Calculated properties

Calculations on cubic K₆O(PO₄)Cl (space group #216) with r²SCAN yield an E_above_hull of 66 meV/atom, an atomisation energy per atom of 3.87 eV per atom and a crystallographic density Dx of 2.19 g/cm^3.
Calculations on orthorhombic SrPdIn₃ (space group #62) with r²SCAN yield a mean Bader atomic volume of strontium of 20.8 Å^3, a mean Bader atomic volume of palladium of 23.1 Å^3 and a mean Bader atomic volume of indium of 27.0 Å^3.
With r²SCAN+rVV10, we obtain for YIn2AlS6 (space group C2/c) a mean atomic volume of 24 Å3/atom.
With r²SCAN, we obtain for orthorhombic Pr₃Au₆Sn₅ (space group #59) a resistivity–mean free path product along the worst axis of 42.1 ×10⁻¹⁶ Ω m².